Task: estimate the hybrid DFT (HSE06) result for the (11-20) surface of CdHgZn3Te5 (space group R3m) (8.8 Å film).
Answer: ⟨dNN⟩ 2.666 angstrom, height difference between the highest and lowest nuclei in the film 7.624 angstrom and shortest interatomic contact 2.600 angstrom

Q: What does r2SCAN+D3(BJ)-ATM+SOC give for cubic IrNb₃ (space group No. 223)?
A: The density of states within about 0.4 eV of the Fermi energy is 0.682 states/eV per atom.

Task: estimate the DFT (PBEsol) result for a (11-20) film of ordered Ba₀.₅Sr₀.₅F (about 9 Å thick, orientation given in the ordered crystal's axes, with magnesium in place of the outermost barium).
Answer: electron work function 2.47 eV

Task: estimate the hybrid DFT (HSE06) result for a neutral Al vacancy in Au5Al (space group P-62m) (36-atom cell, Au-rich) (remark: doubtful: it includes the strain energy of another functional's geometry).
Answer: defect formation enthalpy ΔHf 0.55 eV

Q: What does DFT (PBEsol) give for monoclinic ordered Ru₅Si₀.₅Ge₀.₅ (space group No. 12)?
A: The volume per atom is 13.4 Å3/atom.

Q: What does hybrid DFT (HSE06) give for a (100) film of NiRu₃Y₄ (slab thickness ca. 7 Å, Miller indices {110} in the underlying cubic lattice, Pt substitution at the outermost Ni positions)?
A: The electron work function is 3.79 eV.

Task: estimate the DFT (PBEsol) result for NaSrTa2O6 (space group Cmmm).
Answer: density of states within about 0.4 eV of the Fermi energy 0.170 states/eV per atom

Task: estimate the DFT (r2SCAN) result for the (1 1 0) surface plane of tetragonal Zn₃FeSc₄ (space group No. 123) (6.8-Å-thick slab).
Answer: magnetic moment 0.02 μB per atom